α-cristobalite SiO2(101) with 4.9 single silanols per nm², band of the Hf-O stretch of OH bonded to Hf (mixed with the bend of OH bonded to Hf; the 3rd highest in wavenumber of 3 such; 2 modes per cell) at the reacting site before the step Hf-O-H* + AlMe3 → Hf-O-AlMe2* + CH4 (earlier: HfCl4 binds at O-H and loses Cl as HCl, then H2O replaces the grafted group's Cl with OH, releasing HCl (three times)), 1.6 nm² cell by rev-vdW-DF2 (remark: such values missed their lab check in r2SCAN+rVV10) => intensity-weighted ⟨ν̃_harm⟩ 531 cm^-1